When TaAlB (Cmcm) is calculated with r²SCAN, the elastic stiffness C44 is 175 GPa, the elastic stiffness C55 is 198 GPa and the elastic stiffness C66 is 199 GPa.